Simulation summary

formula  space group  functional  incompressibility [GPa]
LaMgB3O7  Cmme  r2SCAN  198